Calculated properties

formula  space group  system  theory  remark  result
Eu3Tl2  P4/mbm  -  r2SCAN+rVV10  -  net magnetization 0.0 μB per atom
CuInSeS  I212121  -  r²SCAN  -  volumetric mass density 5.26 g/cc; signed distance to the hull of all other phases (positive above) 5 meV per atom; cohesive energy per atom 3.54 eV/atom
Ga8Ge3SbBr32  C2/m  -  rev-vdW-DF2  -  volumetric mass density 3.96 g/cc; signed distance to the hull of all other phases (positive above) 34 meV per atom
Sc3Zr5N8  R-3m  interstitial Zn  r²SCAN  -  E_bind (single Zn interstitial) -7.59 eV; intercalation voltage for one added Zn atom -3.80 V; partial atomic volume of a single added Zn atom 15.7 Å^3; ΔM_tot of the cell on adding one Zn atom 0.00 μB
Sr3SbAs  P2_1/c  -  HSE06  -  calculated VBM–CBM gap 1.1 eV
(11-21) TaFeB surface  P-62m  -  RPBE  -  RPBE-calculated hydrogen adsorption energy ΔE_H* -0.959 eV
(010) Mg8Hg3OsS12 surface  P1  -  r²SCAN  -  surface energy σ 0.5 J m-2
NiAl3  Pnma  -  r²SCAN  -  r.m.s. velocity on the Fermi surface 6.90 10⁵ m/s; ω_p,a 4.62 eV; plasma frequency along the b axis 5.20 eV; c-axis plasma frequency 4.71 eV
La2CoSb4  P-4m2  (001) surface  r²SCAN  on the La side of (001), nearest to La and Sb  DFT-r2SCAN reaction barrier for NH3 dissociation from the adsorbed molecular precursor 1.16 eV; r2SCAN E_act for surface dissociation of NH3 (gas-phase initial state) 0.50 eV; DFT-r2SCAN energy of side-by-side NH3 dissociation products -0.23 eV; transition-state (TS) energy for NH3 splitting at the r2SCAN level 0.504 eV
MgCoP2O7  C2  neutral O vacancy  r2SCAN+U  -  change in net magnetic moment per vacancy 0.00 μB
BaZnO2  P3_121  start: r²SCAN  G₀W₀@r2SCAN  -  lowest direct QP gap from one-shot GW starting from r2SCAN 4.40 eV; energy difference between the lowest direct and fundamental quasiparticle gaps (G₀W₀, r²SCAN starting point) 0.02 eV
(0001) La3Ir2 surface  R-3  -  PBEsol  -  workfunction 2.7 eV
CaPd3Ga2  P6/mmm  -  r²SCAN  -  formation energy from the elements -0.8 eV/atom
Pt3Bi4Te2  C2/m  -  r2SCAN+D4  -  rigidity modulus 19 GPa; Young's modulus 50 GPa
(10-10) HfTiInN surface  P-3m1  -  r2SCAN+rVV10  -  workfunction 3.9 eV
ordered HgTe0.25Se0.75  I-42m  -  r2SCANh  -  net magnetization 0.0 μB per atom